Ag3Sb (Pmmn), (010)-plane biaxial strain: +1% by GGA-PBE -> calculated bandgap energy 0.00 eV [measured: unstrained Ag3Sb (phase not stated): band gap 0 eV (metallic, no gap)]
V2GeO2, 2D sheet by optB88-vdW -> net magnetization 0.62 μB per atom
LaYGa2O6 (R32), uniaxial strain ε = +2% along [0001] by GGA-PBEsol -> average volume per atom 11.5 Å^3/atom
nichromite (NiCr2O4), (001)-plane biaxial strain: +3% by r²SCAN -> density 5.215 g/cm3, average nearest-neighbor distance ⟨d_NN⟩ 1.974 Å, minimum first-shell distance around Ni 1.972 Å, d_max from Ni to its first coordination shell 1.972 Å, strain along the (001) plane normal -4.548 % [measured: unstrained NiCr2O4 (spinel, Fd-3m): density 5.27 g/cm³]
B2 CoFe (Pm-3m) by r2SCAN+rVV10 -> DOS near E_F (about ±0.2 eV) 0.336 states/eV per atom, mean magnitude of the group velocity on the Fermi surface 6.764 10⁵ m/s, degree of spin polarisation around E_F -21.81 %, maximum spin magnetic moment on a single atom 3.038 μB [measured: ordered moment 3.05 μB (ordered CsCl type, for Fe, approximate)]
Ge3Hf3N8 (Pm) by LDA -> average volume per atom 13.9 Å^3/atom
Sr2ZrRuO6 (I4/m), uniaxial strain ε = +2.4% along [100] by GGA-PBEsol -> lattice parameter c 8.043 Å, density 5.958 g/cm3, average nearest-neighbor distance ⟨d_NN⟩ 2.110 Å, minimum first-shell distance around Ru 1.967 Å, d_max from Ru to its first coordination shell 1.983 Å, mean lateral strain ε_lat -0.688 %
Li2MnSiO4 (Fmm2), (100)-plane biaxial strain: -0.5% by GGA-PBEsol -> lattice parameter a 6.262 Å, lattice parameter b 6.217 Å, lattice parameter c 8.457 Å, density 3.246 g/cm3, average nearest-neighbor distance ⟨d_NN⟩ 1.772 Å, minimum first-shell distance around O 1.650 Å